Calculated properties

We ran DFT-LDA on a vanadium substitutional on titanium (site 1 of 2) in Ti3WO8 [Cmmm] (1 in 6) (remark: doubtful: it includes the strain energy of another functional's geometry) and found that its substitutional energy is 1.91 eV.